{"formula": "rock-salt MgS", "sg": "Fm-3m, no. 225", "xc": "MACE-MPA-0 (machine-learned potential)", "G_VRH [GPa]": 49.31, "Young's modulus E in the Hill approximation [GPa]": 121.2, "elastic stiffness coefficient c11 [GPa]": 131.5, "elastic stiffness coefficient c12 [GPa]": 46.29, "elastic stiffness coefficient c44 [GPa]": 54.36, "Voigt-Reuss-Hill Poisson ratio ν_VRH": 0.230}